Relaxed structures from a DFT study of Mn substituting for Sc at the coincidence interface of Al3Sc(111) with Si-terminated 3C-SiC(111)

They can include metastable forms and reference structures, such as a clean host or a free molecule. Learned potentials proposed many of the starting structures, and made any amorphous part.

A slab (Al72C52MnSc23Si52, net moment 1.5 μB), relaxed in r2SCAN with the first 42 atoms held:
200
Lattice="11.5584 0 0 -5.7792 10.0099 0 0 0 35.03" pbc="T T F"
Si 0.038 0.011 13.966
Si 3.166 0.738 13.956
Si 6.247 1.494 13.966
Si 9.35 2.297 14.007
Si 0.934 3.042 13.97
Si 4.047 3.822 13.999
Si 7.133 4.646 13.97
Si -1.353 5.386 13.966
Si 1.764 6.127 13.999
Si 4.901 6.952 13.999
Si -3.546 7.731 13.956
Si -0.467 8.432 13.956
Si 2.645 9.213 13.97
C 1.39 1.29 14.541
C 4.519 2.018 14.539
C -3.136 5.917 14.541
C -0.034 6.62 14.539
C 6.227 8.263 14.539
C -2.209 8.97 14.476
C 0.899 9.693 14.541
C 9.83 0.523 14.655
C 7.574 2.768 14.655
C -0.912 3.6 14.655
C 2.263 4.312 14.652
C 5.369 5.163 14.652
C 3.079 7.427 14.652
Al 4.756 1.57 16.538
Al -0.542 6.639 16.538
Al 6.497 8.692 16.538
Al 1.865 1.313 16.568
Al 10.68 1.352 16.554
Al 7.867 1.618 16.554
Al -2.055 3.921 16.554
Sc 6.381 3.928 16.563
Sc 0.688 4.052 16.563
Al -3.393 6.317 16.568
Sc 3.642 8.921 16.563
Al 0.681 9.271 16.568
Al 3.391 4.073 16.657
Al 5.011 6.259 16.657
Al 2.309 6.569 16.657
Sc -2.209 8.97 16.673
Si 3.124 0.758 6.498
Si 6.238 1.525 6.497
Si 9.356 2.296 6.505
Si 0.903 3.071 6.503
Si 4.009 3.841 6.5
Si 7.128 4.599 6.502
Si -1.32 5.377 6.502
Si 1.789 6.152 6.501
Si 4.908 6.91 6.5
Si -3.543 7.682 6.498
Si -0.434 8.456 6.501
Si 2.686 9.226 6.498
Si -5.762 9.995 6.501
C 9.798 0.501 7.077
C 1.346 1.277 7.076
C 4.457 2.045 7.072
C 7.576 2.803 7.077
C -0.875 3.586 7.081
C 2.233 4.359 7.08
C 5.352 5.114 7.079
C -3.101 5.888 7.077
C 0.011 6.665 7.079
C 3.132 7.428 7.076
C 6.238 8.199 7.075
C -2.212 8.973 7.071
C 0.904 9.736 7.072
Si 9.799 0.502 8.979
Si 1.347 1.277 8.979
Si 4.459 2.041 8.976
Si 7.573 2.804 8.979
Si -0.878 3.586 8.982
Si 2.235 4.357 8.982
Si 5.348 5.115 8.982
Si -3.103 5.889 8.979
Si 0.012 6.664 8.979
Si 3.133 7.428 8.98
Si 6.239 8.201 8.978
Si -2.21 8.972 8.972
Si 0.907 9.736 8.976
C 4.908 0.243 9.569
C 8.023 1.008 9.582
C -0.432 1.793 9.582
C 2.68 2.564 9.582
C 5.793 3.318 9.583
C 8.898 4.089 9.583
C 0.456 4.87 9.586
C 3.573 5.633 9.59
C 6.675 6.399 9.583
C -1.769 7.172 9.571
C 1.357 7.939 9.582
C 4.465 8.714 9.584
C -3.988 9.489 9.571
Si 4.91 0.235 11.463
Si 8.025 1.012 11.477
Si -0.434 1.792 11.477
Si 2.688 2.557 11.479
Si 5.795 3.309 11.479
Si 8.9 4.087 11.477
Si 0.447 4.87 11.481
Si 3.571 5.634 11.489
Si 6.677 6.408 11.479
Si -1.775 7.173 11.465
Si 1.348 7.937 11.479
Si 4.471 8.721 11.48
Si -3.982 9.493 11.464
C 0.017 0.01 12.07
C 3.135 0.768 12.054
C 6.256 1.513 12.07
C 9.35 2.297 12.102
C 0.894 3.084 12.084
C 4.023 3.842 12.098
C 7.117 4.591 12.084
C -1.341 5.369 12.07
C 1.794 6.138 12.099
C 4.897 6.921 12.099
C -3.556 7.689 12.055
C -0.425 8.444 12.054
C 2.701 9.226 12.084
Al 0.627 2.306 18.894
Sc 3.476 2.3 18.896
Al 6.432 2.309 18.889
Sc 9.351 2.298 18.926
Al 7.926 4.747 18.895
Al -0.738 4.821 18.887
Sc 6.507 7.219 18.895
Sc 0.731 7.384 18.895
Al 2.162 9.848 18.893
Al 5.023 9.773 18.888
Al 2.079 4.806 18.961
Al 5.036 4.755 18.961
Al -2.154 7.3 18.951
Al 3.601 7.341 18.961
Al -3.681 9.759 18.951
Al -0.787 9.852 18.951
Sc 0.668 0.624 21.252
Al 3.558 0.626 21.292
Sc 6.467 0.645 21.252
Al 9.355 0.625 21.286
Al -0.759 3.136 21.286
Al 2.105 3.134 21.279
Al 5.009 3.127 21.287
Al 7.903 3.131 21.285
Sc -2.194 5.623 21.252
Al 0.684 5.646 21.288
Sc 3.574 5.634 21.268
Al 6.472 5.612 21.278
Al -3.64 8.126 21.292
Al 5.028 8.13 21.289
Al -0.755 8.151 21.293
Al 2.143 8.155 21.279
Al 2.12 1.458 23.642
Al 5.023 1.463 23.642
Al 3.573 3.962 23.634
Al -3.641 6.464 23.643
Al -0.762 6.466 23.641
Al 2.127 6.472 23.635
Al 5.024 6.469 23.634
Al -5.095 8.974 23.641
Al 0.685 8.981 23.642
Al -0.769 1.465 23.653
Al 7.913 1.47 23.652
Al -2.202 3.958 23.653
Sc 0.687 3.966 23.655
Sc 6.464 3.967 23.656
Sc -2.204 8.971 23.674
Sc 3.573 8.97 23.656
Sc 3.575 2.283 25.951
Sc 9.354 2.298 26.033
Al 2.123 4.795 26.041
Al 5.029 4.795 26.041
Sc 0.673 7.31 25.952
Al 3.575 7.313 26.042
Sc 6.478 7.31 25.951
Al 0.693 2.334 26.06
Al 6.457 2.333 26.058
Al -0.724 4.788 26.057
Al 7.874 4.789 26.06
Al -2.204 7.324 26.059
Al -3.631 9.794 26.058
Al -0.777 9.795 26.06
Al 2.158 9.779 26.06
Al 4.993 9.782 26.057
Mn 3.576 5.634 28.093
Sc 0.682 0.632 28.345
Sc 6.471 0.632 28.348
Sc -2.203 5.629 28.346
Al 9.357 0.547 28.529
Al 3.577 0.634 28.532
Al -0.687 3.171 28.528
Al 2.149 3.195 28.454
Al 5.005 3.195 28.454
Al 7.84 3.175 28.526
Al 0.752 5.615 28.455
Al 6.404 5.619 28.455
Al -3.65 8.134 28.53
Al -0.755 8.136 28.532
Al 2.177 8.089 28.456
Al 4.974 8.091 28.452

A slab (Al72C52MnSc23Si52, net moment 2 μB), relaxed in r2SCAN with the first 42 atoms held:
200
Lattice="11.5584 0 0 -5.7792 10.0099 0 0 0 35.03" pbc="T T F"
Si 0.038 0.011 13.966
Si 3.166 0.738 13.956
Si 6.247 1.494 13.966
Si 9.35 2.297 14.007
Si 0.934 3.042 13.97
Si 4.047 3.822 13.999
Si 7.133 4.646 13.97
Si -1.353 5.386 13.966
Si 1.764 6.127 13.999
Si 4.901 6.952 13.999
Si -3.546 7.731 13.956
Si -0.467 8.432 13.956
Si 2.645 9.213 13.97
C 1.39 1.29 14.541
C 4.519 2.018 14.539
C -3.136 5.917 14.541
C -0.034 6.62 14.539
C 6.227 8.263 14.539
C -2.209 8.97 14.476
C 0.899 9.693 14.541
C 9.83 0.523 14.655
C 7.574 2.768 14.655
C -0.912 3.6 14.655
C 2.263 4.312 14.652
C 5.369 5.163 14.652
C 3.079 7.427 14.652
Al 4.756 1.57 16.538
Al -0.542 6.639 16.538
Al 6.497 8.692 16.538
Al 1.865 1.313 16.568
Al 10.68 1.352 16.554
Al 7.867 1.618 16.554
Al -2.055 3.921 16.554
Sc 6.381 3.928 16.563
Sc 0.688 4.052 16.563
Al -3.393 6.317 16.568
Sc 3.642 8.921 16.563
Al 0.681 9.271 16.568
Al 3.391 4.073 16.657
Al 5.011 6.259 16.657
Al 2.309 6.569 16.657
Sc -2.209 8.97 16.673
Si 3.124 0.758 6.497
Si 6.238 1.525 6.496
Si 9.356 2.296 6.506
Si 0.903 3.071 6.502
Si 4.009 3.841 6.5
Si 7.128 4.599 6.501
Si -1.32 5.377 6.501
Si 1.789 6.152 6.5
Si 4.908 6.91 6.499
Si -3.543 7.683 6.497
Si -0.434 8.456 6.5
Si 2.686 9.226 6.497
Si -5.762 9.995 6.5
C 9.798 0.501 7.077
C 1.347 1.277 7.075
C 4.457 2.045 7.071
C 7.576 2.803 7.077
C -0.875 3.586 7.08
C 2.233 4.359 7.079
C 5.352 5.114 7.079
C -3.101 5.888 7.076
C 0.012 6.665 7.078
C 3.132 7.429 7.076
C 6.238 8.199 7.075
C -2.212 8.973 7.07
C 0.904 9.736 7.072
Si 9.798 0.502 8.979
Si 1.347 1.277 8.978
Si 4.459 2.041 8.975
Si 7.572 2.804 8.978
Si -0.878 3.586 8.981
Si 2.235 4.357 8.982
Si 5.348 5.115 8.981
Si -3.103 5.889 8.978
Si 0.012 6.663 8.979
Si 3.133 7.428 8.979
Si 6.239 8.201 8.977
Si -2.21 8.972 8.971
Si 0.906 9.736 8.975
C 4.908 0.243 9.568
C 8.023 1.008 9.581
C -0.432 1.793 9.582
C 2.68 2.564 9.581
C 5.793 3.318 9.583
C 8.898 4.089 9.582
C 0.456 4.869 9.585
C 3.573 5.633 9.589
C 6.675 6.399 9.582
C -1.769 7.172 9.57
C 1.357 7.94 9.581
C 4.465 8.714 9.583
C -3.988 9.489 9.57
Si 4.91 0.235 11.463
Si 8.024 1.012 11.476
Si -0.434 1.791 11.477
Si 2.688 2.557 11.478
Si 5.795 3.309 11.479
Si 8.9 4.087 11.477
Si 0.447 4.87 11.48
Si 3.572 5.634 11.488
Si 6.677 6.408 11.479
Si -1.775 7.173 11.464
Si 1.348 7.937 11.478
Si 4.471 8.721 11.479
Si -3.982 9.493 11.464
C 0.017 0.01 12.07
C 3.135 0.768 12.053
C 6.256 1.513 12.07
C 9.35 2.297 12.102
C 0.894 3.084 12.083
C 4.023 3.842 12.098
C 7.117 4.591 12.083
C -1.341 5.368 12.07
C 1.794 6.138 12.098
C 4.897 6.921 12.098
C -3.556 7.689 12.054
C -0.425 8.444 12.054
C 2.701 9.226 12.084
Al 0.628 2.306 18.891
Sc 3.477 2.301 18.898
Al 6.431 2.311 18.888
Sc 9.35 2.298 18.926
Al 7.924 4.748 18.893
Al -0.739 4.822 18.885
Sc 6.506 7.219 18.898
Al -2.155 7.298 18.949
Sc 0.731 7.383 18.904
Al -3.682 9.76 18.949
Al 2.16 9.849 18.89
Al 5.022 9.771 18.886
Al -0.785 9.854 18.948
Al 2.08 4.808 18.959
Al 5.036 4.755 18.96
Al 3.601 7.34 18.959
Sc 6.466 0.642 21.249
Sc -2.191 5.627 21.249
Sc 0.668 0.625 21.254
Al 3.561 0.629 21.288
Al 9.352 0.624 21.278
Al -0.76 3.14 21.278
Al 2.109 3.138 21.278
Al 5.009 3.131 21.287
Al 7.898 3.135 21.279
Sc 3.569 5.638 21.267
Al 6.47 5.611 21.278
Al 0.686 5.654 21.297
Al -3.641 8.123 21.288
Al -0.751 8.149 21.298
Al 5.028 8.126 21.288
Al 2.138 8.152 21.287
Al -0.767 1.466 23.642
Al 2.128 1.463 23.644
Al 5.027 1.456 23.649
Al 7.899 1.458 23.646
Al -2.198 3.98 23.645
Sc 0.684 3.955 23.633
Al 3.568 3.98 23.648
Al 5.009 6.467 23.648
Al -5.094 8.966 23.644
Sc -2.215 8.979 23.643
Sc 3.584 8.979 23.634
Sc 6.466 3.968 23.658
Al -3.631 6.465 23.651
Al -0.738 6.482 23.671
Al 2.108 6.485 23.672
Al 0.683 8.956 23.672
Mn 0.685 7.306 25.859
Sc 3.572 2.299 25.964
Al 6.464 2.314 26.038
Sc 9.357 2.299 25.968
Al 0.685 2.355 26.036
Al -0.715 4.845 26.035
Al 2.084 4.845 26.035
Al 5.032 4.795 26.038
Al 7.895 4.794 26.041
Al -2.146 7.323 26.039
Al 3.515 7.323 26.034
Sc 6.465 7.306 25.965
Al -0.746 9.749 26.039
Al 2.116 9.749 26.036
Al -3.603 9.779 26.038
Al 4.974 9.782 26.035
Sc 0.684 0.633 28.305
Sc 6.465 0.654 28.349
Sc -2.223 5.625 28.35
Sc 3.593 5.628 28.345
Al 0.687 5.683 28.403
Al -0.719 8.117 28.403
Al 2.089 8.116 28.404
Al 3.592 0.592 28.457
Al 9.339 0.591 28.458
Al 5.028 3.141 28.487
Al 7.9 3.14 28.49
Al -0.732 3.169 28.457
Al 2.103 3.17 28.454
Al 6.465 5.629 28.492
Al -3.605 8.144 28.456
Al 4.976 8.148 28.455

A slab (Al72C52MnSc23Si52, net moment 4.4 μB), relaxed in r2SCAN with the first 42 atoms held:
200
Lattice="11.5584 0 0 -5.7792 10.0099 0 0 0 35.03" pbc="T T F"
Si 0.038 0.011 13.966
Si 3.166 0.738 13.956
Si 6.247 1.494 13.966
Si 9.35 2.297 14.007
Si 0.934 3.042 13.97
Si 4.047 3.822 13.999
Si 7.133 4.646 13.97
Si -1.353 5.386 13.966
Si 1.764 6.127 13.999
Si 4.901 6.952 13.999
Si -3.546 7.731 13.956
Si -0.467 8.432 13.956
Si 2.645 9.213 13.97
C 1.39 1.29 14.541
C 4.519 2.018 14.539
C -3.136 5.917 14.541
C -0.034 6.62 14.539
C 6.227 8.263 14.539
C -2.209 8.97 14.476
C 0.899 9.693 14.541
C 9.83 0.523 14.655
C 7.574 2.768 14.655
C -0.912 3.6 14.655
C 2.263 4.312 14.652
C 5.369 5.163 14.652
C 3.079 7.427 14.652
Al 4.756 1.57 16.538
Al -0.542 6.639 16.538
Al 6.497 8.692 16.538
Al 1.865 1.313 16.568
Al 10.68 1.352 16.554
Al 7.867 1.618 16.554
Al -2.055 3.921 16.554
Sc 6.381 3.928 16.563
Sc 0.688 4.052 16.563
Al -3.393 6.317 16.568
Sc 3.642 8.921 16.563
Al 0.681 9.271 16.568
Al 3.391 4.073 16.657
Al 5.011 6.259 16.657
Al 2.309 6.569 16.657
Sc -2.209 8.97 16.673
Mn 9.79 0.509 4.736
Si 5.765 10.008 6.447
Si 3.119 0.76 6.505
Si 6.252 1.523 6.499
Si 9.356 2.269 6.451
Si 0.897 3.064 6.506
Si 4.01 3.841 6.505
Si 7.13 4.593 6.512
Si -1.32 5.369 6.51
Si 1.794 6.155 6.507
Si 4.905 6.923 6.502
Si -3.55 7.685 6.511
Si -0.429 8.46 6.514
Si 2.707 9.25 6.45
C 1.346 1.273 7.07
C 4.462 2.043 7.065
C 7.578 2.805 7.079
C -0.878 3.58 7.073
C 2.233 4.357 7.074
C 5.351 5.119 7.071
C -3.101 5.887 7.074
C 0.012 6.663 7.074
C 3.129 7.434 7.07
C 6.237 8.206 7.068
C -2.212 8.972 7.068
C 0.909 9.735 7.068
C 9.797 0.502 7.185
Si 9.799 0.501 9.012
Si 1.342 1.276 8.972
Si 4.46 2.041 8.973
Si 7.575 2.801 8.978
Si -0.878 3.578 8.975
Si 2.235 4.356 8.98
Si 5.348 5.117 8.979
Si -3.103 5.887 8.98
Si 0.014 6.663 8.979
Si 3.134 7.434 8.974
Si 6.235 8.206 8.972
Si -2.211 8.973 8.972
Si 0.913 9.738 8.972
C 4.909 0.243 9.567
C 8.018 1.011 9.6
C -0.427 1.796 9.599
C 2.68 2.563 9.579
C 5.793 3.318 9.582
C 8.9 4.088 9.583
C 0.456 4.869 9.583
C 3.572 5.634 9.587
C 6.675 6.4 9.581
C -1.768 7.172 9.571
C 1.358 7.941 9.581
C 4.466 8.708 9.6
C -3.989 9.489 9.57
Si 4.91 0.236 11.462
Si 8.02 1.014 11.482
Si -0.43 1.795 11.482
Si 2.688 2.557 11.476
Si 5.794 3.31 11.477
Si 8.901 4.086 11.476
Si 0.447 4.87 11.478
Si 3.571 5.634 11.486
Si 6.676 6.407 11.477
Si -1.775 7.173 11.464
Si 1.349 7.938 11.477
Si 4.472 8.716 11.484
Si -3.984 9.494 11.463
C 0.017 0.01 12.075
C 3.134 0.768 12.055
C 6.253 1.514 12.076
C 9.35 2.298 12.107
C 0.897 3.086 12.089
C 4.023 3.842 12.099
C 7.118 4.591 12.085
C -1.341 5.368 12.072
C 1.793 6.139 12.1
C 4.897 6.918 12.104
C -3.556 7.689 12.056
C -0.425 8.445 12.055
C 2.7 9.226 12.088
Al 0.627 2.307 18.893
Sc 3.476 2.3 18.897
Al 6.432 2.309 18.888
Sc 9.351 2.298 18.925
Al 7.925 4.747 18.894
Al -0.738 4.821 18.886
Sc 6.508 7.219 18.896
Sc 0.731 7.385 18.896
Al 2.163 9.848 18.892
Al 5.023 9.773 18.887
Al 2.081 4.808 18.964
Al 5.034 4.756 18.964
Al -2.153 7.3 18.95
Al 3.602 7.339 18.964
Al -3.682 9.759 18.95
Al -0.787 9.853 18.95
Sc 0.67 0.623 21.25
Sc -2.194 5.626 21.25
Al 3.559 0.627 21.293
Sc 6.465 0.644 21.25
Al 9.355 0.622 21.281
Al -0.756 3.138 21.282
Al 2.107 3.136 21.282
Al 5.007 3.128 21.289
Al 7.9 3.133 21.281
Al 0.686 5.647 21.29
Sc 3.574 5.634 21.279
Al 6.47 5.613 21.281
Al -3.641 8.126 21.293
Al 5.028 8.129 21.291
Al -0.756 8.15 21.294
Al 2.143 8.153 21.282
Al -0.767 1.463 23.632
Al 2.12 1.461 23.645
Al 5.022 1.465 23.644
Al 7.911 1.469 23.631
Al -2.201 3.961 23.631
Al 3.573 3.962 23.649
Al -3.643 6.463 23.645
Al -0.76 6.465 23.643
Al 2.126 6.473 23.649
Al 5.024 6.469 23.649
Al -5.097 8.973 23.644
Al 0.687 8.98 23.643
Sc 0.689 3.967 23.658
Sc 6.463 3.969 23.657
Sc -2.205 8.972 23.678
Sc 3.573 8.968 23.658
Al 0.682 2.327 26.044
Sc 3.576 2.283 25.955
Al 6.467 2.328 26.041
Sc 9.354 2.299 25.983
Al -0.737 4.784 26.04
Al 7.886 4.785 26.043
Sc 0.672 7.311 25.957
Sc 6.478 7.311 25.956
Al 2.156 9.793 26.044
Al 4.993 9.796 26.041
Al 2.16 4.817 26.134
Al 4.992 4.818 26.132
Al -2.204 7.331 26.064
Al 3.574 7.271 26.134
Al -3.626 9.793 26.063
Al -0.784 9.792 26.065
Sc 0.676 0.634 28.345
Sc 6.472 0.636 28.347
Sc -2.204 5.625 28.345
Al 2.069 3.141 28.375
Al 5.08 3.142 28.371
Al 0.665 5.574 28.372
Al 6.489 5.58 28.373
Al 2.167 8.188 28.373
Al 4.981 8.187 28.372
Al 9.354 0.603 28.528
Al -0.735 3.145 28.527
Al 7.886 3.148 28.526
Al 3.574 0.642 28.554
Al -3.658 8.13 28.552
Al -0.749 8.133 28.555

A slab (Al72C52MnSc23Si52, net moment 10.3 μB), relaxed in r2SCAN with the first 42 atoms held:
200
Lattice="11.5584 0 0 -5.7792 10.0099 0 0 0 35.03" pbc="T T F"
Si 0.038 0.011 13.966
Si 3.166 0.738 13.956
Si 6.247 1.494 13.966
Si 9.35 2.297 14.007
Si 0.934 3.042 13.97
Si 4.047 3.822 13.999
Si 7.133 4.646 13.97
Si -1.353 5.386 13.966
Si 1.764 6.127 13.999
Si 4.901 6.952 13.999
Si -3.546 7.731 13.956
Si -0.467 8.432 13.956
Si 2.645 9.213 13.97
C 1.39 1.29 14.541
C 4.519 2.018 14.539
C -3.136 5.917 14.541
C -0.034 6.62 14.539
C 6.227 8.263 14.539
C -2.209 8.97 14.476
C 0.899 9.693 14.541
C 9.83 0.523 14.655
C 7.574 2.768 14.655
C -0.912 3.6 14.655
C 2.263 4.312 14.652
C 5.369 5.163 14.652
C 3.079 7.427 14.652
Al 4.756 1.57 16.538
Al -0.542 6.639 16.538
Al 6.497 8.692 16.538
Al 1.865 1.313 16.568
Al 10.68 1.352 16.554
Al 7.867 1.618 16.554
Al -2.055 3.921 16.554
Sc 6.381 3.928 16.563
Sc 0.688 4.052 16.563
Al -3.393 6.317 16.568
Sc 3.642 8.921 16.563
Al 0.681 9.271 16.568
Al 3.391 4.073 16.657
Al 5.011 6.259 16.657
Al 2.309 6.569 16.657
Sc -2.209 8.97 16.673
Si 3.125 0.759 6.49
Si 6.237 1.525 6.494
Si 9.35 2.297 6.495
Si 0.902 3.071 6.494
Si 4.013 3.837 6.493
Si 7.124 4.604 6.494
Si -1.321 5.378 6.493
Si 1.794 6.149 6.493
Si 4.905 6.915 6.494
Si -3.543 7.685 6.491
Si -0.428 8.457 6.49
Si 2.685 9.226 6.494
Si -5.763 9.998 6.494
C 9.798 0.501 7.077
C 1.347 1.275 7.075
C 4.458 2.041 7.074
C 7.57 2.808 7.077
C -0.877 3.583 7.077
C 2.236 4.353 7.079
C 5.347 5.118 7.079
C -3.101 5.888 7.075
C 0.015 6.662 7.075
C 3.129 7.429 7.079
C 6.239 8.199 7.075
C -2.208 8.97 7.068
C 0.907 9.739 7.075
Si 9.799 0.501 8.979
Si 1.348 1.276 8.978
Si 4.459 2.039 8.977
Si 7.57 2.806 8.979
Si -0.878 3.584 8.979
Si 2.236 4.355 8.982
Si 5.346 5.117 8.982
Si -3.102 5.888 8.978
Si 0.014 6.662 8.977
Si 3.131 7.429 8.982
Si 6.24 8.2 8.977
Si -2.209 8.97 8.971
Si 0.908 9.738 8.978
C 4.908 0.242 9.569
C 8.024 1.011 9.581
C -0.432 1.792 9.581
C 2.68 2.562 9.582
C 5.791 3.319 9.583
C 8.899 4.088 9.581
C 0.456 4.868 9.583
C 3.571 5.633 9.589
C 6.676 6.398 9.582
C -1.768 7.171 9.569
C 1.356 7.94 9.582
C 4.465 8.714 9.583
C -3.987 9.488 9.569
Si 4.91 0.235 11.464
Si 8.025 1.013 11.477
Si -0.433 1.792 11.477
Si 2.688 2.557 11.479
Si 5.794 3.31 11.479
Si 8.9 4.087 11.477
Si 0.447 4.87 11.479
Si 3.571 5.634 11.489
Si 6.677 6.407 11.479
Si -1.775 7.173 11.464
Si 1.348 7.937 11.479
Si 4.471 8.721 11.479
Si -3.982 9.493 11.464
C 0.017 0.01 12.069
C 3.135 0.768 12.053
C 6.256 1.513 12.069
C 9.35 2.297 12.101
C 0.894 3.084 12.083
C 4.023 3.842 12.098
C 7.117 4.591 12.083
C -1.341 5.368 12.069
C 1.793 6.138 12.098
C 4.897 6.921 12.098
C -3.556 7.689 12.053
C -0.426 8.444 12.053
C 2.701 9.227 12.083
Al 0.627 2.306 18.894
Sc 3.476 2.3 18.896
Al 6.432 2.309 18.889
Sc 9.351 2.298 18.926
Al 7.926 4.747 18.895
Al -0.738 4.821 18.886
Sc 6.507 7.218 18.895
Sc 0.731 7.384 18.895
Al 2.163 9.848 18.893
Al 5.023 9.773 18.888
Al 2.079 4.807 18.961
Al 5.036 4.755 18.961
Al -2.153 7.3 18.951
Al 3.601 7.341 18.961
Al -3.681 9.759 18.951
Al -0.786 9.852 18.951
Sc 0.668 0.624 21.252
Al 3.559 0.626 21.292
Sc 6.467 0.646 21.252
Al 9.355 0.625 21.286
Al -0.759 3.136 21.286
Al 2.105 3.134 21.279
Al 5.009 3.127 21.287
Al 7.903 3.131 21.285
Sc -2.194 5.623 21.252
Al 0.684 5.647 21.288
Sc 3.573 5.634 21.268
Al 6.472 5.612 21.278
Al -3.64 8.126 21.292
Al 5.028 8.13 21.288
Al -0.755 8.151 21.293
Al 2.143 8.155 21.279
Al 2.12 1.457 23.642
Al 5.023 1.462 23.642
Al 3.573 3.962 23.634
Al -3.641 6.464 23.643
Al -0.762 6.466 23.641
Al 2.127 6.472 23.635
Al 5.024 6.469 23.633
Al -5.095 8.974 23.641
Al 0.685 8.981 23.642
Al -0.769 1.465 23.653
Al 7.912 1.47 23.652
Al -2.202 3.959 23.652
Sc 0.686 3.966 23.655
Sc 6.464 3.967 23.655
Sc -2.204 8.971 23.674
Sc 3.573 8.97 23.656
Sc 3.575 2.282 25.951
Sc 9.354 2.298 26.032
Al 2.123 4.795 26.041
Al 5.029 4.795 26.041
Sc 0.673 7.31 25.952
Al 3.575 7.313 26.041
Sc 6.479 7.31 25.951
Al 0.693 2.334 26.06
Al 6.457 2.333 26.057
Al -0.724 4.788 26.057
Al 7.874 4.789 26.06
Al -2.204 7.324 26.06
Al -3.63 9.794 26.058
Al -0.777 9.795 26.061
Al 2.158 9.779 26.06
Al 4.993 9.782 26.056
Mn 3.576 5.634 28.093
Sc 0.682 0.631 28.345
Sc 6.473 0.633 28.348
Sc -2.203 5.628 28.346
Al 4.974 8.091 28.45
Al 9.358 0.547 28.53
Al 3.577 0.634 28.533
Al -0.687 3.171 28.527
Al 2.149 3.195 28.454
Al 5.004 3.195 28.454
Al 7.84 3.175 28.526
Al 0.752 5.615 28.455
Al 6.404 5.619 28.454
Al -3.649 8.133 28.534
Al -0.754 8.136 28.533
Al 2.177 8.089 28.455
